First-principles data

Task: estimate the DFT-LDA result for monoclinic ordered SrPbGeSb1.5As0.5 (Cm) (remark: doubtful: it includes the strain energy of another functional's geometry).
Answer: ΔH_mix relative to Sr2Ge4Sb3As (Cm) and Sr2Pb4Sb3As (Cm) 23.69 meV per atom

Q: What does B3LYP give for monoclinic PbSr2Ge3Sb3As (Cm) (remark: doubtful: it includes the strain energy of another functional's geometry)?
A: The ΔH_mix relative to Sr2Ge4Sb3As (Cm) and Sr2Pb4Sb3As (Cm) is 12.27 meV per atom.